DFT (r2SCAN) run on amorphous InGaZnO4 (cooled at 3 K/ps), Zn atom (bonded to 5 O; to 4 O without the defect; 3.83 Å from the defect) at interstitial H (charge +1; as a hydroxyl; nearest metals Zn at 2.4 Å, Zn at 2.4 Å, In at 2.6 Å, Zn at 2.7 Å and In at 2.9 Å) (remark: such values missed their lab check; a learned potential made the glass) finished: ⁶⁷Zn quadrupole coupling constant (C_Q) = -22.2 MHz, EFG tensor asymmetry = 0.64
DFT (r2SCAN) run on amorphous In-Zn oxide (In:Zn = 1:2), Zn atom (bonded to 3 O; to 4 O without the defect; 3.59 Å from the defect) at interstitial H (charge -1; as a hydroxyl; nearest metals Zn at 2.5 Å, Zn at 2.5 Å, Zn at 2.7 Å, In at 2.9 Å and Zn at 3.1 Å) (remark: such values missed their lab check; a learned potential made the glass; it may ionize in a larger cell; metals trap two of the electrons, and in HSE06 such forms are almost never as stable as charge +1; includes a lasting rearrangement of the glass) finished: ⁶⁷Zn quadrupole coupling constant (C_Q) = 23.5 MHz, EFG tensor asymmetry = 0.86
LAK on r2SCAN geometries run on a-In-Zn-O (cation ratio In:Zn = 1:3), Zn atom (bonded to 4 O; 2.95 Å from the defect) at an O vacancy holding one H (charge -1; as H on metal; the missing O was bonded to 4 Zn; nearest metals Zn at 1.3 Å, Zn at 1.7 Å, Zn at 1.7 Å, Zn at 2.8 Å and In at 3.3 Å) (remark: such values missed their lab check; a learned potential made the glass; it may ionize in a larger cell; metals trap two of the electrons, and in HSE06 such forms are almost never as stable as charge +1; includes a lasting rearrangement of the glass; the sign means little, as η is near 1) finished: ⁶⁷Zn quadrupole coupling constant (C_Q) = -10.2 MHz
LAK on r2SCAN geometries run on amorphous In-Ga-Zn-O (In:Ga:Zn = 1:3:2), Zn atom (bonded to 5 O at 2.01 to 2.19 Å), defect-free, quenched sample 5 (remark: such values missed their lab check; a learned potential made the glass) finished: ⁶⁷Zn quadrupole coupling constant (C_Q) = -18.7 MHz